Calculated properties

wurtzite aluminum nitride [P6₃mc, hexagonal], Ti–Zn defect pair (Ti_Al–Zn_Al), charge -1, spin 1/2, about Cs symmetry, nucleus: Ti with 4 N at 1.90 to 2.10 Å, part of the defect and with the most spin by DD-PBE0 on HSE06 geometries (remark: transition-metal guests' couplings missed their lab check; much of the isotropic part may be the PAW potential's error; the orbital term is left out, and may be large) → isotropic hyperfine parameter a for ⁴⁷Ti 38.4 MHz
rutile (titanium dioxide), Ni-for-Ti substitution (Ni_Ti), charge +2, spin 1, about Cs symmetry, nucleus: Ti with 6 O at 1.81 to 2.20 Å, 2.2 Å from the atom with the most spin by PBEsol on HSE06 geometries (remark: hardly checked against measurements for such a metal; a lower, rearranged state exists; the ground state is unsure; not a gapped ground state in this method) → isotropic hyperfine parameter a for ⁴⁷Ti 1.90 MHz, axial component of the ⁴⁷Ti hyperfine tensor, (A∥ − a_iso)/2 -0.04 MHz